We ran rev-vdW-DF2 on the reaction AlH3(N(CH3)3)* → AlH2(N(CH3)3)* + H* on a molybdenum (110) surface precovered with 8.0 Cl nm⁻² (simulation cell of 1.12 nm² in the surface plane) (remark: the barrier may be too high, as the path starts above the reactants' lowest state; the saddle has no imaginary mode on a rigid slab; the layer rearranges into a higher form than its reference, and a lower one may exist) and found that its Al-H bond length in the transition state (breaking bond) is 2.13 Å, its q_Bader(ads) at the TS is 0.40 e and its ZPE correction to the forward barrier is -0.10 eV.
When the reaction AlH3(N(CH3)3)* → AlH2(N(CH3)3)* + H* on Al-terminated γ-TiAl(110) precovered with 17.5 Al per nm² (1.37 nm² cell) is calculated with rev-vdW-DF2, the Al-H bond length in the transition state (breaking bond) is 3.25 Å, the ν‡ (magnitude of the imaginary frequency, fixed slab) is 370 cm^-1, the q_Bader(ads) at the TS is -1.23 e and the ZPE correction to the forward barrier is -0.07 eV.
We ran rev-vdW-DF2 on the reaction AlH2(Me-amd)* → AlH(Me-amd)* + H* on Al-terminated Ni2Al3(10-11) (Me-amd: N,N'-dimethylacetamidinate) and found that its Al-H bond length in the transition state (breaking bond) is 2.31 Å, its ν‡ (magnitude of the imaginary frequency, fixed slab) is 559 cm^-1 and its ZPE correction to the forward barrier is -0.09 eV.